Simulation summary

r²SCAN gives Ag2Zn4Al3 (space group C2/m, #12) an incompressibility of 90 GPa. r²SCAN predicts that Hf6PtAs2 (space group P-62m) has a bulk resistivity times mean free path along the axis where the product is largest of 50.9 ×10⁻¹⁶ Ω m². r²SCAN predicts that Ca2MgAg (space group P4/mmm) has a density of states at the Fermi energy of 0.80 per eV per atom. r²SCAN gives Nd3IrO7 (space group P21/c) an electron effective mass for density of states calculations of 9.8 m0, a conduction-band effective DOS at room temperature of 7.7e+20 cm⁻³, an energy separation to the next conduction band of the same spin of 0.00 eV, an energy separation to the opposite-spin conduction band minimum of 0.02 eV, an effective mass of a hole (m*h) of 5.4 m0 and a mh* (DOS) of 7.6 m0.